DFT results

HfP₂O₆F₂ (P3̄m1, trigonal)
functional: vdW-DF-C09
electron effective mass m*: 0.90 m_e

Sc₄N₂Te₃ (Pnma, orthorhombic), [100] axis strained uniaxially by -3%
functional: DFT-HSE06
maximum distance from Sc to its first-shell neighbors: 2.108 Å
avg. transverse strain ε_T: 0.866 %

SrBrCl (Cmmm)
functional: DFT-PBEsol
volume: 35.3 Å³ per atom

Sc₂InSe (scandium indium selenide) (P6₃/mmc, hexagonal)
functional: DFT-PBEsol
formation energy from the elements: -1.05 eV/atom

Ge₂Si₁₁C (Imm2, orthorhombic), at p = 12 GPa
functional: MACE-MPA-0 (machine-learned potential)
volume: 17.2 Å³ per atom

Zr6FeCd5 (Immm), on the lattice of Zr6FeZn5
functional: PBEsol+DMFT
largest persistent d-electron local moment in the paramagnet: 0.301 μ_B
largest instantaneous d-shell magnetic moment: 1.714 μ_B
QP mass enhancement: 1.093

Zr₂NiSi₂ (zirconium nickel silicide) (Immm, orthorhombic)
functional: DFT-r2SCAN
ρ: 6.195 g/cm^3
average distance from each atom to its closest neighbor: 2.497 Å
unit cell dimension a: 3.681 Å
b: 5.223 Å
cell parameter along the c axis: 8.292 Å
average nearest-neighbor distance at the 4-coordinate Ni site: 2.303 Å

In₄AlPSb₄ (R3m, rhombohedral)
functional: r²SCAN+SOC
remark: doubtful: it includes the strain energy of another functional's geometry
formation energy from the elements: -0.22 eV/atom

Au₂Cu₃ intermetallic (R3̄m, rhombohedral)
functional: DFT-PBEsol
formation energy from the elements: 0.04 eV/atom

VWRu₂Ni₄Si₁₀ (C2, monoclinic)
functional: MACE-MPA-0 (machine-learned potential)
volume: 14.3 Å³ per atom

CsRbAg6Te4 (C2/m), +1.6% uniaxial strain along [001]
functional: DFT-HSE06
calculated band-gap energy: 2.72 eV

Sr₂CaSnO (strontium calcium tin oxide) (P4/mmm, tetragonal), in the Sr₂PbSnO lattice
functional: DFT-r2SCAN
average distance from each atom to its closest neighbor: 2.757 Å
average nearest-neighbor distance at the 2-coordinate Ca site: 2.567 Å

Zr₂CoNiPb₂ intermetallic (P4̄m2, tetragonal)
functional: PBEsol+SOC
calculated band-gap energy: 0.00 eV

HfV₂N₃ (hafnium vanadium nitride) (P2₁/m, monoclinic), in the HfTi₂N₃ lattice
functional: DFT-PBEsol
B_0: 220 GPa

TaNbB₄ (tantalum niobium boride) (Immm, orthorhombic)
functional: r²SCAN+SOC
volume: 9.2 Å³ per atom

β-GeS2 (P21/c)
functional: SOGGA
calculated minimum direct energy gap: 2.309 eV

Au₂HgSiS₂Se₂ (Fmm2, orthorhombic)
functional: PBEsol+D3
volume: 22.8 Å³ per atom

SrCoGaO₆ (strontium cobalt gallium oxide) (P312, trigonal)
functional: PBEsol+DMFT
remark: doubtful: the run may have ended in a false, metastable or unconverged electronic or spin state
largest persistent d-electron local moment in the paramagnet: 1.350 μ_B
largest instantaneous d-shell magnetic moment: 2.089 μ_B

SrGeCl₆ (Fm3̄m, cubic)
functional: rev-vdW-DF2
remark: without LO-TO splitting
highest-frequency Γ mode without LO–TO splitting: 325 cm⁻¹

Y5P4Sb (R-3m)
functional: DFT-r2SCAN
unit cell dimension a: 4.060 Å
cell parameter along the c axis: 50.73 Å
ρ: 4.749 g/cm^3
average distance from each atom to its closest neighbor: 2.855 Å

BaPb intermetallic (P1̄, triclinic), in the BaGa lattice
functional: DFT-HSE06
density of states within about 0.2 eV of the Fermi energy: 0.408 states/eV per atom

HfVAg (P4/nmm)
functional: DFT-r2SCAN
remark: doubtful
cell parameter along the c axis: 9.723 Å

Ba3Mg6Pt3Ag2Au (Fmm2), +1.5% biaxial strain in the (010) plane
functional: DFT-HSE06
calculated band-gap energy: 0.00 eV

C₆H₄F₈N₂O₆ (P1̄, triclinic)
functional: PBE0
calculated minimum direct energy gap: 7.177 eV